We ran G₀W₀@r2SCAN on Pt2CuSn2 [P-3m1] and found that its excited-electron lifetime at 2 eV from one-shot GW is 11.2 fs, its G₀W₀ IMFP for 2 eV electrons is 10.1 nm, its G₀W₀ IMFP for 5 eV electrons is 2.7 nm, its τh at 2 eV (G₀W₀) is 16.2 fs and its G0W0 hole inelastic mean free path at 2 eV is 3.8 nm.
We ran G₀W₀@r2SCAN on MgTa3N4 [P63/mmc] (start: r²SCAN) and found that its excited-electron lifetime at 2 eV from one-shot GW is 8.7 fs, its G₀W₀ IMFP for 2 eV electrons is 3.8 nm, its τh at 2 eV (G₀W₀) is 2.9 fs, its G0W0 hole inelastic mean free path at 2 eV is 0.6 nm and its G₀W₀ IMFP for 5 eV electrons is 0.8 nm.